Relaxed structures from a DFT study of these cases:
- MoO2Cl2 adsorbed on a full inhibitor layer of (dimethylamino)trimethylsilane (bound by SiMe3(NMe2) → SiC5H14N* + ½ H2; 1.9 per nm²) on bare cubic TaN(100), distorted
- the reaction MoO2Cl2 → MoO2Cl* + Cl* at a full inhibitor layer of (dimethylamino)trimethylsilane (bound by SiMe3(NMe2) → SiC5H14N* + ½ H2; 1.9 per nm²) on bare cubic TaN(100), distorted
- MoO2Cl2 adsorbed on a full inhibitor layer of (dimethylamino)trimethylsilane (bound by SiMe3(NMe2) → SiC5H14N* + ½ H2; 1.9 per nm²), less one molecule per cell, on bare cubic TaN(100), distorted

They can include metastable forms and reference structures, such as a clean host or a free molecule. Learned potentials proposed many of the starting structures, and made any amorphous part.

A slab (C15Cl2H42MoN51O2Si3Ta48), relaxed in r2SCAN+rVV10 with the first 32 atoms held:
164
Lattice="12.4087 0 0 0 12.4087 0 0 0 22.5" pbc="T T F"
N 0 0 6
N 3.102 0 6
N 6.204 0 6
N 9.306 0 6
Ta 1.551 1.551 6
Ta 4.653 1.551 6
Ta 7.755 1.551 6
Ta 10.858 1.551 6
N 0 3.102 6
N 3.102 3.102 6
N 6.204 3.102 6
N 9.306 3.102 6
Ta 1.551 4.653 6
Ta 4.653 4.653 6
Ta 7.755 4.653 6
Ta 10.858 4.653 6
N 0 6.204 6
N 3.102 6.204 6
N 6.204 6.204 6
N 9.306 6.204 6
Ta 1.551 7.755 6
Ta 4.653 7.755 6
Ta 7.755 7.755 6
Ta 10.858 7.755 6
N 0 9.306 6
N 3.102 9.306 6
N 6.204 9.306 6
N 9.306 9.306 6
Ta 1.551 10.858 6
Ta 4.653 10.858 6
Ta 7.755 10.858 6
Ta 10.858 10.858 6
N 4.668 7.561 8.041
Ta 2.89 0.004 8.143
N 4.638 1.352 8.075
N 10.81 1.371 8.133
N 1.541 1.738 8.06
N 7.75 1.719 8.093
Ta 9.454 3.117 8.124
N 1.546 4.482 8.096
N 4.626 4.833 8.077
N 10.881 4.822 8.086
Ta 2.897 6.234 8.126
Ta 6.399 6.161 8.127
Ta 9.132 6.196 8.096
N 10.842 7.584 8.131
N 7.737 7.894 8.147
N 1.512 7.955 8.076
Ta 9.429 9.287 8.146
N 1.548 10.671 8.104
N 7.738 10.671 8.086
N 4.61 11.036 8.089
N 10.825 11.023 8.088
Ta 9.115 12.389 8.119
Ta 0.127 0.026 8.212
Ta 3.26 3.092 8.167
Ta 6.041 3.12 8.221
N 7.762 4.472 8.191
Ta 3.248 9.284 8.189
Ta 6.052 9.326 8.231
Ta 12.26 3.052 8.293
Ta 0.138 6.249 8.265
Ta 12.248 9.272 8.302
Ta 6.328 12.356 8.27
Ta 4.553 7.88 10.139
Ta 7.67 1.44 10.169
Ta 4.671 1.553 10.159
Ta 4.619 4.538 10.246
Ta 10.872 4.575 10.163
Ta 1.463 4.721 10.181
Ta 10.884 10.784 10.175
Ta 1.465 10.904 10.182
N 9.294 3.063 10.334
N 3.084 6.198 10.324
N 6.008 6.211 10.338
N 9.364 6.195 10.285
Ta 4.707 10.832 10.315
N 9.302 12.406 10.331
Ta 1.481 1.586 10.394
Ta 10.984 1.629 10.355
N 3.059 3.08 10.407
Ta 1.482 7.768 10.407
Ta 10.988 7.842 10.387
N 6.232 9.237 10.443
N 9.283 9.288 10.362
N 3.04 9.381 10.425
Ta 7.629 10.905 10.41
N 3.076 12.4 10.372
N 6.229 3.052 10.486
Ta 7.689 4.689 10.501
Ta 7.7 7.593 10.481
N 12.338 12.382 10.524
N 6.097 0.035 10.558
N 0.042 3.194 10.615
N 12.333 6.173 10.555
N 0.049 9.402 10.659
O 7.912 4.677 12.445
Mo 6.623 6.067 12.406
O 7.739 7.643 12.412
H 4.349 8.45 12.472
C 1.526 1.395 12.604
C 1.611 7.486 12.61
C 7.585 11.082 12.632
H 9.961 12.248 12.56
H 4.658 1.113 12.689
N 4.718 10.546 12.66
H 1.521 0.329 12.849
N 10.989 1.675 12.751
Cl 4.556 4.677 12.771
H 1.731 6.416 12.82
H 9.515 6.403 12.756
N 11.03 7.901 12.778
H 2.641 10.269 12.767
H 8.921 2.162 12.885
H 0.32 4.549 12.863
H 6.03 8.89 12.932
H 10.451 9.943 12.91
H 2.465 1.808 12.999
H 9.986 3.548 12.963
H 11.168 5.807 12.998
H 2.522 7.946 13.011
H 9.127 8.759 13.017
H 8.308 11.831 12.966
H 3.177 11.948 12.974
H 6.297 1.622 13.104
C 4.982 9.145 13.059
H 7.908 10.139 13.08
H 11.645 12.099 13.07
C 10.737 0.278 13.182
C 10.464 6.599 13.24
H 0.537 10.606 13.174
C 3.403 10.914 13.207
C 9.882 2.51 13.275
C 10.146 8.971 13.307
C 5.488 0.946 13.391
Si 6.025 11.549 13.461
Si 0.167 2.138 13.565
Si 0.239 8.139 13.626
C 0.339 3.973 13.788
C 0.438 9.955 14.044
H 4.7 8.967 14.101
H 10.418 0.235 14.229
H 1.311 4.146 14.263
H 10.289 6.603 14.319
H 3.378 10.774 14.293
H 5.122 1.284 14.365
H 9.841 2.469 14.369
H 10.188 9.012 14.402
H 11.982 4.369 14.457
H 1.342 10.055 14.647
H 12.019 10.319 14.654
Cl 6.591 6.357 14.806
C 0.093 1.462 15.317
H 0.1 6.262 15.304
C 0.132 7.35 15.323
C 6.056 11.078 15.275
H 0.178 0.375 15.359
H 6.388 10.05 15.434
H 5.103 11.221 15.79
H 6.781 11.732 15.77
H 11.606 1.758 15.87
H 0.95 1.875 15.858
H 1.043 7.635 15.858
H 11.694 7.708 15.914

A slab (C15Cl2H42MoN51O2Si3Ta48), relaxed in r2SCAN+rVV10 with the first 32 atoms held:
164
Lattice="12.4087 0 0 0 12.4087 0 0 0 22.5" pbc="T T F"
N 0 0 6
N 3.102 0 6
N 6.204 0 6
N 9.306 0 6
Ta 1.551 1.551 6
Ta 4.653 1.551 6
Ta 7.755 1.551 6
Ta 10.858 1.551 6
N 0 3.102 6
N 3.102 3.102 6
N 6.204 3.102 6
N 9.306 3.102 6
Ta 1.551 4.653 6
Ta 4.653 4.653 6
Ta 7.755 4.653 6
Ta 10.858 4.653 6
N 0 6.204 6
N 3.102 6.204 6
N 6.204 6.204 6
N 9.306 6.204 6
Ta 1.551 7.755 6
Ta 4.653 7.755 6
Ta 7.755 7.755 6
Ta 10.858 7.755 6
N 0 9.306 6
N 3.102 9.306 6
N 6.204 9.306 6
N 9.306 9.306 6
Ta 1.551 10.858 6
Ta 4.653 10.858 6
Ta 7.755 10.858 6
Ta 10.858 10.858 6
N 4.715 7.559 8.046
N 4.636 1.352 8.061
N 10.825 1.361 8.144
N 1.565 1.732 8.079
N 7.774 1.713 8.082
Ta 3.289 3.103 8.116
Ta 9.477 3.106 8.123
N 1.56 4.479 8.086
N 10.886 4.823 8.086
Ta 6.418 6.141 8.078
Ta 9.137 6.203 8.121
N 10.867 7.563 8.127
N 1.532 7.934 8.068
N 7.729 7.905 8.101
Ta 9.444 9.274 8.143
N 1.556 10.655 8.101
N 7.755 10.669 8.093
N 4.61 11.035 8.1
N 10.838 11.009 8.092
Ta 2.895 12.392 8.132
Ta 9.133 12.383 8.124
Ta 0.136 0.025 8.234
Ta 6.045 3.113 8.181
N 7.791 4.458 8.19
N 4.66 4.818 8.205
Ta 2.961 6.21 8.164
Ta 3.259 9.267 8.192
Ta 6.048 9.341 8.211
Ta 12.27 3.046 8.282
Ta 0.164 6.237 8.269
Ta 12.259 9.259 8.298
Ta 6.332 12.359 8.277
Ta 4.667 1.594 10.136
Ta 4.54 7.866 10.149
Ta 7.709 1.407 10.162
Ta 10.908 4.572 10.161
Ta 1.527 4.739 10.178
Ta 10.878 10.775 10.182
Ta 1.477 10.939 10.181
N 3.101 3.105 10.309
N 9.313 3.058 10.332
N 9.333 6.159 10.302
N 6.178 6.289 10.253
Ta 4.734 10.847 10.323
N 3.098 0.006 10.359
Ta 1.464 1.543 10.395
Ta 11.011 1.629 10.37
N 3.127 6.195 10.4
Ta 7.815 7.749 10.388
Ta 1.487 7.769 10.418
Ta 11.004 7.796 10.378
N 6.221 9.241 10.42
N 9.291 9.286 10.393
N 3.047 9.393 10.417
Ta 7.627 10.907 10.407
N 9.317 12.393 10.35
N 6.221 3.015 10.452
Ta 7.652 4.605 10.533
Ta 4.781 4.685 10.509
N 6.106 0.059 10.569
N 0.093 3.194 10.584
N 12.355 6.158 10.575
N 0.059 9.391 10.635
N 12.317 12.356 10.566
O 7.576 7.512 12.252
Mo 6.392 5.916 12.365
H 4.228 8.497 12.444
O 7.75 4.54 12.459
C 1.541 1.356 12.6
C 1.587 7.542 12.626
C 7.596 10.896 12.625
H 9.605 0.262 12.723
H 2.632 10.427 12.746
N 4.731 10.559 12.664
H 4.871 1.148 12.786
N 11.005 1.819 12.762
H 10.251 3.814 12.842
H 0.467 4.561 12.837
H 9.519 6.306 12.772
N 10.985 7.85 12.774
H 1.503 0.293 12.853
H 9.019 2.573 12.908
Cl 4.539 4.328 12.908
H 1.749 6.486 12.873
H 5.936 8.814 12.895
H 7.694 9.843 12.907
H 10.244 9.842 12.907
H 2.499 1.746 12.975
H 11.207 5.76 12.955
H 2.466 8.059 13.027
C 4.91 9.136 13.036
H 0.348 10.644 13.043
H 3.287 12.052 13.019
H 9.028 8.557 13.078
H 8.463 11.385 13.071
H 11.26 12.145 13.06
H 6.543 1.514 13.174
C 10.026 2.824 13.24
C 10.481 6.522 13.229
C 3.437 10.998 13.214
C 10.518 0.51 13.256
C 10.038 8.855 13.324
C 5.689 0.897 13.472
Si 6.096 11.471 13.492
Si 0.223 2.161 13.562
Si 0.184 8.183 13.607
C 0.517 3.988 13.764
C 0.309 10.025 13.941
H 4.629 8.955 14.078
H 1.528 4.107 14.168
H 10.31 0.537 14.33
H 10.023 2.885 14.336
H 10.345 6.504 14.314
H 3.389 10.817 14.294
H 10.116 8.911 14.416
H 5.377 1.242 14.461
H 12.232 4.436 14.477
H 1.224 10.197 14.512
H 11.891 10.375 14.562
Cl 6.341 6.428 14.731
C 0.114 1.495 15.314
H 0.144 6.359 15.34
C 0.109 7.447 15.33
C 6.1 10.942 15.29
H 0.102 0.404 15.351
H 6.371 9.891 15.416
H 1.015 1.826 15.839
H 5.157 11.124 15.811
H 6.861 11.537 15.804
H 11.667 1.868 15.881
H 0.999 7.799 15.861
H 11.648 7.768 15.909

A slab (C15H42N51Si3Ta48), relaxed in r2SCAN+rVV10 with the first 32 atoms held:
159
Lattice="12.4087 0 0 0 12.4087 0 0 0 22.5" pbc="T T F"
N 0 0 6
N 3.102 0 6
N 6.204 0 6
N 9.306 0 6
Ta 1.551 1.551 6
Ta 4.653 1.551 6
Ta 7.755 1.551 6
Ta 10.858 1.551 6
N 0 3.102 6
N 3.102 3.102 6
N 6.204 3.102 6
N 9.306 3.102 6
Ta 1.551 4.653 6
Ta 4.653 4.653 6
Ta 7.755 4.653 6
Ta 10.858 4.653 6
N 0 6.204 6
N 3.102 6.204 6
N 6.204 6.204 6
N 9.306 6.204 6
Ta 1.551 7.755 6
Ta 4.653 7.755 6
Ta 7.755 7.755 6
Ta 10.858 7.755 6
N 0 9.306 6
N 3.102 9.306 6
N 6.204 9.306 6
N 9.306 9.306 6
Ta 1.551 10.858 6
Ta 4.653 10.858 6
Ta 7.755 10.858 6
Ta 10.858 10.858 6
Ta 2.916 0.007 8.127
N 4.651 1.351 8.081
N 10.844 1.356 8.133
N 1.556 1.729 8.096
N 7.775 1.715 8.103
Ta 3.272 3.077 8.144
Ta 9.48 3.084 8.122
N 1.553 4.466 8.102
N 7.771 4.46 8.144
N 4.59 4.814 8.127
N 10.866 4.822 8.093
Ta 2.892 6.227 8.146
Ta 9.138 6.193 8.112
N 4.613 7.58 8.083
N 10.833 7.573 8.135
N 7.752 7.914 8.107
N 1.551 7.954 8.072
Ta 9.454 9.301 8.131
N 1.561 10.672 8.096
N 7.755 10.673 8.095
N 4.637 11.047 8.093
N 10.852 11.023 8.104
Ta 9.139 12.387 8.131
Ta 6.075 3.101 8.211
Ta 6.277 6.177 8.212
Ta 3.286 9.314 8.158
Ta 6.06 9.338 8.239
Ta 0.143 0.027 8.261
Ta 12.278 3.048 8.291
Ta 0.142 6.24 8.259
Ta 12.276 9.264 8.287
Ta 6.336 12.36 8.283
Ta 7.653 1.47 10.185
Ta 4.704 1.633 10.172
Ta 10.912 4.589 10.167
Ta 1.517 4.714 10.188
Ta 4.77 4.711 10.238
Ta 7.62 4.712 10.239
Ta 4.766 7.647 10.191
Ta 7.637 7.596 10.21
Ta 10.911 10.774 10.179
Ta 1.461 10.946 10.175
N 9.31 0.006 10.334
N 9.281 3.106 10.341
N 9.299 6.177 10.347
Ta 10.974 7.815 10.343
N 3.113 9.286 10.337
N 9.296 9.282 10.33
Ta 4.75 10.785 10.31
N 3.096 12.402 10.337
Ta 1.445 1.519 10.401
Ta 10.958 1.657 10.35
N 3.125 3.132 10.378
N 3.115 6.186 10.413
Ta 1.489 7.757 10.4
Ta 7.66 10.931 10.395
N 6.268 9.223 10.491
N 6.089 0.044 10.576
N 6.235 3.099 10.636
N 0.082 3.187 10.609
N 12.353 6.157 10.564
N 0.074 9.371 10.616
N 12.299 12.38 10.579
N 6.203 6.185 10.934
H 4.186 8.459 12.489
C 1.49 1.292 12.619
C 1.517 7.592 12.639
C 7.603 10.888 12.639
H 9.66 6.07 12.69
H 2.624 10.371 12.714
N 4.727 10.498 12.69
H 1.459 0.224 12.85
H 9.317 0.535 12.757
H 4.845 1.106 12.811
N 10.924 1.873 12.777
H 10.401 3.926 12.84
N 10.912 7.767 12.761
H 9.03 2.82 12.869
H 0.595 4.475 12.948
H 11.393 5.727 12.907
H 1.685 6.543 12.915
H 8.87 8.238 12.879
H 5.898 8.729 12.897
H 9.933 9.641 12.913
H 7.688 9.826 12.889
H 0.069 10.679 12.938
H 2.44 1.683 13.014
H 2.38 8.134 13.042
H 3.275 11.997 12.977
H 10.887 12.174 12.996
C 4.883 9.075 13.071
H 8.469 11.353 13.115
H 6.507 1.469 13.233
C 10.049 2.973 13.233
C 10.578 6.39 13.186
C 3.42 10.947 13.199
C 10.279 0.632 13.256
C 9.821 8.619 13.264
C 5.649 0.85 13.51
Si 6.084 11.43 13.491
Si 0.166 2.084 13.581
Si 0.085 8.233 13.576
C 0.549 3.889 13.868
C 0.073 10.085 13.854
H 4.623 8.925 14.125
H 10.119 0.647 14.34
H 10.029 3.036 14.329
H 1.544 3.926 14.324
H 10.431 6.332 14.27
H 3.336 10.786 14.282
H 9.773 8.609 14.361
H 0.969 10.351 14.421
H 5.319 1.161 14.505
H 11.624 10.383 14.462
H 12.265 4.375 14.557
H 12.304 0.273 15.305
C 12.404 1.359 15.31
C 0.021 7.545 15.329
C 6.09 10.918 15.305
H 0.152 6.463 15.369
H 6.412 9.885 15.453
H 5.128 11.055 15.807
H 6.812 11.556 15.824
H 0.917 1.598 15.85
H 11.575 1.777 15.888
H 11.519 7.805 15.877
H 0.86 7.989 15.876

A slab (C15Cl2H42MoN51O2Si3Ta48), relaxed in r2SCAN+rVV10 with the first 32 atoms held:
164
Lattice="12.4087 0 0 0 12.4087 0 0 0 22.5" pbc="T T F"
N 0 0 6
N 3.102 0 6
N 6.204 0 6
N 9.306 0 6
Ta 1.551 1.551 6
Ta 4.653 1.551 6
Ta 7.755 1.551 6
Ta 10.858 1.551 6
N 0 3.102 6
N 3.102 3.102 6
N 6.204 3.102 6
N 9.306 3.102 6
Ta 1.551 4.653 6
Ta 4.653 4.653 6
Ta 7.755 4.653 6
Ta 10.858 4.653 6
N 0 6.204 6
N 3.102 6.204 6
N 6.204 6.204 6
N 9.306 6.204 6
Ta 1.551 7.755 6
Ta 4.653 7.755 6
Ta 7.755 7.755 6
Ta 10.858 7.755 6
N 0 9.306 6
N 3.102 9.306 6
N 6.204 9.306 6
N 9.306 9.306 6
Ta 1.551 10.858 6
Ta 4.653 10.858 6
Ta 7.755 10.858 6
Ta 10.858 10.858 6
N 4.676 7.559 8.038
Ta 2.902 0 8.143
N 4.65 1.35 8.078
N 10.825 1.366 8.136
N 1.553 1.733 8.062
N 7.76 1.715 8.093
Ta 9.47 3.108 8.121
N 1.557 4.477 8.096
N 4.637 4.831 8.08
N 10.889 4.817 8.088
Ta 2.904 6.231 8.123
Ta 6.409 6.162 8.129
Ta 9.14 6.195 8.1
N 10.851 7.58 8.134
N 7.75 7.897 8.139
N 1.523 7.95 8.078
Ta 9.443 9.286 8.146
N 1.56 10.666 8.102
N 7.749 10.668 8.09
N 4.622 11.033 8.091
N 10.838 11.021 8.089
Ta 9.126 12.385 8.118
Ta 0.138 0.022 8.215
Ta 3.273 3.088 8.161
Ta 6.054 3.119 8.222
N 7.776 4.469 8.189
Ta 3.261 9.281 8.187
Ta 6.064 9.323 8.236
Ta 12.274 3.048 8.294
Ta 0.146 6.244 8.267
Ta 12.26 9.268 8.301
Ta 6.34 12.353 8.272
Ta 4.576 7.875 10.137
Ta 7.692 1.433 10.169
Ta 4.696 1.545 10.161
Ta 4.651 4.537 10.247
Ta 10.897 4.567 10.166
Ta 1.484 4.718 10.179
Ta 10.904 10.773 10.177
Ta 1.483 10.905 10.18
N 9.315 3.053 10.33
N 3.103 6.194 10.318
N 6.03 6.207 10.346
N 9.386 6.189 10.286
Ta 4.727 10.824 10.318
N 9.318 12.397 10.331
Ta 1.503 1.578 10.395
Ta 11.005 1.624 10.357
N 3.085 3.076 10.401
Ta 1.498 7.761 10.409
Ta 11.006 7.833 10.388
N 6.253 9.23 10.446
N 9.301 9.279 10.363
N 3.06 9.373 10.422
Ta 7.645 10.895 10.415
N 3.098 12.394 10.372
N 6.249 3.04 10.494
Ta 7.71 4.67 10.493
Ta 7.723 7.585 10.461
N 12.355 12.376 10.528
N 6.121 0.027 10.562
N 0.068 3.186 10.617
N 12.353 6.166 10.559
N 0.073 9.395 10.659
O 7.951 4.648 12.441
Mo 6.663 6.028 12.412
O 7.735 7.627 12.401
H 4.369 8.434 12.469
C 1.553 1.387 12.604
C 1.629 7.481 12.613
C 7.601 11.06 12.637
H 9.974 12.252 12.564
H 4.677 1.099 12.685
N 4.738 10.531 12.663
H 1.549 0.32 12.848
N 11.015 1.671 12.753
Cl 4.571 4.699 12.777
H 1.751 6.411 12.823
H 9.538 6.385 12.757
N 11.046 7.887 12.78
H 2.661 10.252 12.767
H 8.951 2.17 12.892
H 0.352 4.54 12.869
H 6.052 8.873 12.923
H 10.444 9.923 12.913
H 2.493 1.799 12.997
H 10.025 3.549 12.96
H 11.194 5.793 12.989
H 2.539 7.944 13.012
H 9.135 8.724 13.027
H 8.336 11.794 12.98
H 3.197 11.929 12.988
H 6.318 1.608 13.1
C 5.005 9.127 13.056
H 7.909 10.107 13.077
H 11.658 12.091 13.072
C 10.754 0.276 13.186
C 10.488 6.581 13.238
H 0.549 10.598 13.166
C 3.422 10.894 13.212
C 9.915 2.514 13.277
C 10.153 8.948 13.312
C 5.506 0.934 13.388
Si 6.042 11.537 13.463
Si 0.195 2.129 13.567
Si 0.255 8.133 13.626
C 0.37 3.964 13.794
C 0.447 9.951 14.038
H 4.725 8.946 14.098
H 10.437 0.236 14.233
H 1.342 4.135 14.269
H 10.319 6.579 14.318
H 3.397 10.745 14.297
H 5.141 1.274 14.361
H 9.877 2.479 14.372
H 10.2 8.989 14.407
H 12.013 4.36 14.462
H 1.348 10.056 14.645
H 12.025 10.316 14.643
Cl 6.716 6.252 14.817
C 0.12 1.451 15.318
H 0.124 6.259 15.307
C 0.151 7.347 15.325
C 6.066 11.08 15.28
H 0.201 0.363 15.359
H 6.395 10.053 15.451
H 5.111 11.23 15.79
H 6.79 11.737 15.773
H 11.634 1.748 15.872
H 0.978 1.86 15.859
H 1.061 7.638 15.86
H 11.711 7.702 15.916

A slab (C15Cl2H42MoN51O2Si3Ta48), relaxed in r2SCAN+rVV10 with the first 32 atoms held:
164
Lattice="12.4087 0 0 0 12.4087 0 0 0 22.5" pbc="T T F"
N 0 0 6
N 3.102 0 6
N 6.204 0 6
N 9.306 0 6
Ta 1.551 1.551 6
Ta 4.653 1.551 6
Ta 7.755 1.551 6
Ta 10.858 1.551 6
N 0 3.102 6
N 3.102 3.102 6
N 6.204 3.102 6
N 9.306 3.102 6
Ta 1.551 4.653 6
Ta 4.653 4.653 6
Ta 7.755 4.653 6
Ta 10.858 4.653 6
N 0 6.204 6
N 3.102 6.204 6
N 6.204 6.204 6
N 9.306 6.204 6
Ta 1.551 7.755 6
Ta 4.653 7.755 6
Ta 7.755 7.755 6
Ta 10.858 7.755 6
N 0 9.306 6
N 3.102 9.306 6
N 6.204 9.306 6
N 9.306 9.306 6
Ta 1.551 10.858 6
Ta 4.653 10.858 6
Ta 7.755 10.858 6
Ta 10.858 10.858 6
Ta 9.234 0.122 8.138
N 4.661 1.354 8.094
N 10.97 1.427 8.147
N 1.574 1.711 8.08
N 7.609 1.662 8.079
Ta 9.356 2.958 8.123
Ta 3.301 3.102 8.123
Ta 6.007 3.157 8.144
N 1.571 4.443 8.105
N 7.767 4.599 8.095
N 10.82 4.693 8.102
Ta 2.864 6.196 8.101
Ta 9.238 6.347 8.127
N 10.95 7.606 8.135
N 7.608 7.814 8.079
N 1.554 7.922 8.086
Ta 9.342 9.148 8.142
Ta 3.309 9.327 8.14
N 1.547 10.648 8.076
N 7.801 10.769 8.073
N 10.816 10.92 8.102
N 4.622 11.058 8.083
N 4.584 4.828 8.193
Ta 0.166 6.173 8.199
N 4.619 7.616 8.18
Ta 6.029 9.348 8.17
Ta 0.189 12.401 8.22
Ta 2.895 12.394 8.158
Ta 12.38 3.06 8.393
Ta 12.319 9.23 8.356
Ta 6.287 12.326 8.369
Ta 6.216 6.177 8.454
Ta 4.691 1.527 10.169
Ta 7.698 1.462 10.179
Ta 10.923 4.575 10.189
N 2.98 6.208 10.193
Ta 10.927 10.757 10.184
Ta 1.487 10.862 10.173
N 3.143 3.086 10.305
N 9.306 3.052 10.35
N 9.4 6.176 10.288
N 3.142 9.294 10.29
Ta 4.749 10.893 10.324
N 9.337 12.396 10.329
Ta 1.441 1.588 10.448
Ta 10.947 1.615 10.366
N 6.18 3.077 10.414
Ta 1.495 4.602 10.354
Ta 4.753 4.763 10.444
Ta 4.748 7.6 10.419
Ta 7.712 7.677 10.421
Ta 1.478 7.805 10.389
Ta 10.998 7.867 10.42
N 6.21 9.287 10.394
N 9.311 9.357 10.365
Ta 7.653 10.972 10.432
N 3.068 12.407 10.388
Ta 7.72 4.703 10.455
N 12.369 6.189 10.479
N 12.362 12.376 10.477
N 6.139 0.089 10.661
N 12.388 3.132 10.702
N 0.066 9.416 10.721
N 4.831 6.165 11.9
H 10.082 11.739 12.337
O 7.819 4.624 12.382
Mo 6.63 6.154 12.4
O 7.727 7.721 12.36
C 1.743 7.808 12.554
H 4.19 8.639 12.576
N 10.829 1.275 12.721
C 1.367 1.407 12.665
H 8.716 1.377 12.715
Cl 1.962 4.614 12.714
H 11.187 5.713 12.743
H 2.312 8.72 12.746
H 2.604 10.667 12.704
N 4.721 10.696 12.683
C 7.604 11.028 12.655
H 4.839 1.295 12.801
H 9.529 6.358 12.759
N 11.082 7.81 12.798
H 11.791 11.81 12.839
H 1.52 0.344 12.888
H 2.365 6.965 12.853
H 5.916 8.954 12.937
H 9.504 2.924 13.043
H 7.801 10.011 13.011
H 3.331 12.239 13.04
C 10.801 12.231 12.994
H 2.232 1.94 13.082
H 9.167 8.645 13.094
C 4.894 9.283 13.109
H 10.506 9.818 13.143
H 8.413 11.637 13.062
H 6.515 1.676 13.165
C 9.562 1.854 13.228
C 10.528 6.477 13.159
C 3.433 11.174 13.21
C 10.183 8.819 13.422
C 5.675 1.045 13.469
H 11.843 4.271 13.504
Si 6.087 11.612 13.493
H 0.56 10.515 13.589
Si 12.304 1.833 13.692
Si 0.309 8.021 13.657
H 10.495 12.026 14.024
H 10.48 6.338 14.241
H 4.659 9.159 14.17
H 9.437 1.659 14.3
C 11.917 3.535 14.291
H 3.339 10.963 14.281
C 0.428 9.755 14.359
H 5.37 1.38 14.465
H 10.207 8.734 14.515
Cl 6.712 6.211 14.803
H 10.996 3.53 14.878
H 0.324 3.843 14.946
H 0.336 5.872 14.939
H 1.338 9.758 14.967
H 12.012 10.052 15.006
C 0.331 6.933 15.171
H 0.237 12.231 15.206
C 12.352 0.865 15.303
C 6.092 11.132 15.305
H 6.399 10.097 15.468
H 1.266 7.158 15.693
H 5.137 11.296 15.811
H 6.825 11.77 15.809
H 11.411 0.91 15.86
H 0.696 1.358 15.927
H 11.918 7.138 15.862

A slab (C10Cl2H28MoN50O2Si2Ta48), relaxed in r2SCAN+rVV10 with the first 32 atoms held:
143
Lattice="12.4087 0 0 0 12.4087 0 0 0 22.5" pbc="T T F"
N 0 0 6
N 3.102 0 6
N 6.204 0 6
N 9.306 0 6
Ta 1.551 1.551 6
Ta 4.653 1.551 6
Ta 7.755 1.551 6
Ta 10.858 1.551 6
N 0 3.102 6
N 3.102 3.102 6
N 6.204 3.102 6
N 9.306 3.102 6
Ta 1.551 4.653 6
Ta 4.653 4.653 6
Ta 7.755 4.653 6
Ta 10.858 4.653 6
N 0 6.204 6
N 3.102 6.204 6
N 6.204 6.204 6
N 9.306 6.204 6
Ta 1.551 7.755 6
Ta 4.653 7.755 6
Ta 7.755 7.755 6
Ta 10.858 7.755 6
N 0 9.306 6
N 3.102 9.306 6
N 6.204 9.306 6
N 9.306 9.306 6
Ta 1.551 10.858 6
Ta 4.653 10.858 6
Ta 7.755 10.858 6
Ta 10.858 10.858 6
Ta 0.203 -0.001 8.124
Ta 9.282 0.171 8.127
N 4.64 1.337 8.083
N 7.609 1.644 8.092
N 1.58 1.701 8.145
Ta 9.372 2.939 8.112
Ta 3.273 3.094 8.122
N 1.559 4.477 8.105
N 7.751 4.47 8.123
N 10.84 4.669 8.117
N 4.592 4.855 8.101
Ta 2.851 6.215 8.15
Ta 9.182 6.201 8.107
N 4.608 7.616 8.091
N 10.845 7.57 8.146
N 1.548 7.942 8.075
N 7.757 7.926 8.117
Ta 9.451 9.299 8.143
N 1.525 10.626 8.089
N 7.822 10.809 8.075
N 4.63 11.047 8.079
N 10.859 11.019 8.102
Ta 2.899 12.372 8.134
N 11.004 1.474 8.203
Ta 6.004 3.108 8.194
Ta 0.152 6.194 8.17
Ta 6.283 6.201 8.218
Ta 3.285 9.337 8.155
Ta 6.073 9.371 8.204
Ta 12.279 9.242 8.356
Ta 6.285 12.322 8.37
Ta 12.376 3.088 8.492
Ta 7.67 1.479 10.177
Ta 4.708 1.593 10.18
N 9.156 3.067 10.225
Ta 4.783 4.774 10.213
Ta 7.619 4.763 10.215
Ta 7.651 7.623 10.215
Ta 4.802 7.668 10.195
Ta 1.505 10.832 10.161
Ta 10.916 10.785 10.207
N 9.318 0.006 10.291
N 3.19 3.133 10.328
N 3.136 6.244 10.334
N 9.3 6.179 10.334
N 3.135 9.274 10.343
Ta 4.745 10.858 10.322
N 0.018 12.406 10.312
N 3.104 12.365 10.305
Ta 10.961 4.544 10.423
N 12.357 6.191 10.425
Ta 1.483 7.779 10.421
Ta 10.951 7.872 10.383
N 9.277 9.311 10.373
Ta 1.478 1.6 10.497
N 6.224 3.127 10.532
Ta 1.544 4.556 10.487
N 6.283 9.276 10.487
Ta 7.651 10.968 10.458
N 6.107 0.073 10.633
Ta 10.884 1.663 10.667
N 0.053 9.38 10.673
N 6.209 6.218 10.948
N 11.036 3.252 11.935
O 1.634 1.551 12.411
O 1.599 4.586 12.412
Mo 0.433 3.068 12.489
H 4.238 8.598 12.536
H 9.841 5.905 12.621
C 1.551 7.658 12.615
H 4.602 1.238 12.687
H 2.562 10.43 12.713
N 4.662 10.681 12.66
C 7.577 11.153 12.673
Cl 10.902 0.425 12.815
N 10.946 7.72 12.755
H 1.808 6.63 12.894
H 8.875 8.143 12.912
H 3.084 12.119 12.894
H 6.274 1.737 13.037
H 11.589 5.709 12.961
H 2.375 8.286 12.971
H 5.924 8.992 12.956
H 9.925 9.565 13.026
H 8.357 11.877 12.952
C 4.885 9.28 13.103
H 7.88 10.213 13.149
H 0.151 10.691 13.094
C 10.7 6.308 13.159
C 3.32 11.089 13.152
C 9.827 8.519 13.307
C 5.463 1.078 13.355
Si 5.994 11.679 13.456
Si 0.116 8.204 13.615
C 0.086 10.035 13.961
H 10.49 6.237 14.229
H 4.62 9.161 14.157
H 3.255 10.969 14.239
H 5.119 1.43 14.332
H 9.792 8.442 14.4
H 11.612 10.344 14.524
H 0.946 10.253 14.602
Cl 0.498 3.184 14.872
H 0.243 6.291 15.236
C 0.102 7.372 15.291
C 5.979 11.256 15.281
H 6.316 10.24 15.491
H 0.952 7.779 15.849
H 5.009 11.408 15.762
H 6.685 11.933 15.774
H 11.617 7.579 15.887
